vdW-DF-cx predicts that the (100) surface plane of AgSi4 [Fmmm] (slab thickness = 7.4 Å) (remark: doubtful: it includes the strain energy of another functional's geometry) has a specific surface energy of 0.59 J m⁻².

Experimentally, bulk ZrO2 (tetragonal, P42/nmc) has a band gap of 5.8 eV. GGA-PBEsol predicts that the (100) surface plane of zirconia (ZrO2) [P42/nmc] (slab thickness = 3.6 Å) has a calculated bandgap energy of 3.50 eV.

r²SCAN gives the (10-10) surface of NiAs-type SnCu [P63/mmc] (3.5 Å film) a work function φ of 4.36 eV.

GGA-PBE gives the (0001) surface plane of chi-WCo3 (slab thickness = 6.1 Å) a specific surface energy of 2.75 J m⁻².

PBE0@PBE gives the (010) surface plane of disilicon dinitride oxide (Si2N2O) [Cmc21] (slab thickness = 11.0 Å) a calculated min. direct gap of 5.489 eV.

GGA-PBEsol gives MgZnSn2O6 [R3] an atomic volume of 11.4 Å³/atom.

MACE-MPA-0 (machine-learned potential) predicts that FePdSi2 [P21] has a B_0 of 191 GPa.

GGA-PBEsol gives Zn replacing Ag in Li2AgP [P63/mmc] (substitution level 1/6) an a-axis lattice constant of 4.253 Å, a cell parameter along the c axis of 7.640 Å, a mean dopant–neighbour distance over the 9 closest atoms of 2.652 Å and a relative change in volume per atom of -0.837 %.